Computed values

r2SCAN+rVV10 gives the band of the Si-O stretch of O bonded to Ru and Si (mixed with the motion of the slab's own bonds; one mode per cell) at the reacting site after the step O-H* + Ru(EtCp)(dmpd) → O-Ru(dmpd)* + EtCpH (dmpd = 2,4-dimethylpentadienyl) on (101) surface of α-cristobalite SiO2 with 4.9 Q³ silanols/nm² (in-plane cell area of 1.6 nm²) (remark: the product may have lower forms) a mean length of the stretching bonds of 1.581 Å, a Cartesian force constant between the bond's two atoms (along the bond) of 31.9 eV/Å² and a share of the named motion in the band of 60 %.